First-principles data

Task: estimate the r2SCAN on HSE06 geometries result for the Ga_{Al}–Zn_{Al} pair in wurtzite aluminium nitride (charge +1, spin 1, about Cs symmetry, nucleus: N with 3 Al at 1.87 to 1.91 Å and 1 Zn at 1.93 Å, 3.27 Å from the atom with the most spin, mean of 2 alike) (remark: in a test radical the isotropic part was over 25% off the all-electron value).
Answer: isotropic ¹⁴N hyperfine coupling a 4.13 MHz and axial ¹⁴N hyperfine coupling b (A∥ = a + 2b) 3.34 MHz